GaSb [F-43m], in shear on (001) along [100], other stresses relaxed
functional: r²SCAN
minimum Ga–Sb distance at maximum stress among atoms that are neighbors in the unstrained crystal: 2.62 Å
d_max(Ga–Sb) at peak stress over pairs that are neighbors at zero strain: 2.77 Å